DFT results

According to RPBE on r²SCAN geometries, Mn substituting for Si (Mn_Si) in zirconium disilicide (ZrSi2) (space group Cmcm, no. 63) (lowest-energy inequivalent site) (remark: not checked against measurements) has a solution energy of Mn relative to bulk Mn and bulk Si of 0.83 eV.

At the HSE06 on r²SCAN geometries level, an extra Co atom in amorphous SiO2 with one OH group per six Si (in charge state +3, EF = (E_VBM + E_CBM)/2, averaged over the most favourable site per cell) (remark: not checked against measurements; the glass is a bond-switching model; charge or spin leaves the guest in some cells; an electronic state is unsure) shows an insertion energy relative to an isolated Co atom of 2.91 eV.

According to optB86b-vdW on r²SCAN geometries, V on Si's site in Ni2Si (space group Pnma) (remark: not checked against measurements) has a solution energy of V relative to bulk V and bulk Si of 1.46 eV.

According to r²SCAN+rVV10 on r²SCAN geometries, an Ir atom inserted into amorphous Zr2Al2O7 (in charge state -1, EF = (E_VBM + E_CBM)/2, averaged over the most favourable site per cell) (remark: not checked against measurements; a learned potential made the glass) has a formation energy in the Ir-rich limit (bulk Ir reference) of 4.37 eV and an insertion energy relative to an isolated Ir atom of -3.21 eV.